Calculated properties

When a nickel interstitial paired with gallium on a lattice site in Si (net spin 1 μB at charge 0 and 0 μB at charge -1) is calculated with r²SCAN (remark: such values missed their lab check), the luminescence band width at 0 K for capture of an electron by the defect with charge 0 is 0.08 eV and the photoluminescence linewidth at 0 K for recombination of a valence-band hole with the defect in charge state -1 is 0.07 eV. We ran rev-vdW-DF2//r²SCAN+rVV10 on the etch step (*N)2(*NH)SiH + HF(g) + H2O(g) → (*N)2SiHF···*NH2 + H2O(g) (HF adding across the Si-N back bond (to *NH), with H2O as the proton's relay) on (0001) face of beta-Si3N4 carrying 6.0 NH2 and 6.0 NH groups per square nanometer (1.50 nm² cell) (remark: not checked against measurements) and found that its coadsorption energy E_coads of both reactant molecules (negative = bound) is -1.33 eV. We ran optB88-vdW//rev-vdW-DF2 on the reaction Hf(cyclo[CCHCHCHCH])(N(CH3)2)3* → Hf(N(CH3)2)3* + cyclo[CCHCHCHCH]* on Hf/N-terminated HfN(100) (remark: this method puts whole depositions too far uphill; an adsorbate's ring lies on the surface, and has nearly left its metal) and found that its reaction energy relative to isolated adsorbed species, without coadsorbate interactions is 0.66 eV. We ran harmonic transition-state theory on rev-vdW-DF2 on the reaction RhO(CH2CHCHCH2)* → RhO* + CH2CHCHCH2* on Rh(100) (remark: this method missed its lab check on barriers) and found that its log₁₀ of the forward rate constant kf (s⁻¹) at 200 °C is 8.6, its log₁₀ of the forward rate constant kf (s⁻¹) at 300 °C is 9.3, its log₁₀ of the forward rate constant kf (s⁻¹) at 400 °C is 9.9 and its log₁₀(k_−1/s⁻¹), reverse step, per site with θ = 1 for each reacting adsorbate, T = 300 °C is 9.1.